formula & space group & case & theory & remark & result \\
\hline
Sr4MgZn3 & Pmm2 & Y substituting for Sr (next to 2 Mg and 5 Zn), 1 in 16 & r2SCAN & - & mean density of states in a window of roughly ±0.4 eV centred on EF 0.824 states/eV per atom \\
orthorhombic Ir₅Sc₂B₄ & Fmmm & neutral vacancy on the Ir sublattice (V_Ir) (site 2 of 3), 33-site supercell & PBEsol & - & mean density of states in a window of roughly ±0.4 eV centred on EF 0.386 states/eV per atom \\
phi-In₂Ag & - & Hf atom occupying an Ag lattice site (Hf_Ag), 1 out of 8 & r²SCAN+D3(BJ)+SOC & - & mean density of states in a window of roughly ±0.4 eV centred on EF 0.407 states/eV per atom \\
cubic Mn₂₃C₆ & Fm3̄m & - & optPBE-vdW & doubtful & mean density of states in a window of roughly ±0.4 eV centred on EF 1.108 states/eV per atom; spin polarization near EF 7.31 %; maximum spin magnetic moment on a single atom 2.539 μ_B \\
Ti₃C₂Si MAX phase & - & Sn atom occupying a Si lattice site (Sn_Si), 1 out of 8 & PBEsol & - & mean density of states in a window of roughly ±0.4 eV centred on EF 0.300 states/eV per atom \\
Ti3V2CrC6 & C2/m & - & r2SCAN & - & mean density of states in a window of roughly ±0.4 eV centred on EF 0.417 states/eV per atom \\
tetragonal In₂Mg₆N & P4/mmm & neutral vacancy on the N sublattice (V_N), 36-site supercell & SCAN+rVV10 & - & mean density of states in a window of roughly ±0.4 eV centred on EF 0.337 states/eV per atom \\
orthorhombic AgRb₂Br₃Cl & Amm2 & Se atom occupying a Cl lattice site (Se_Cl), Se doping level: 12.5% & PBEsol & - & mean density of states in a window of roughly ±0.4 eV centred on EF 0.263 states/eV per atom \\